How well do first-principles methods describe Cs2Al(NO3)5 (P3121)?

### Density
| source | value | notes |
|---|---|---|
| DFT-r2SCAN | 2.85 g/cm³ | calculated |
| lab | 2.69 g/cm³ | single crystal |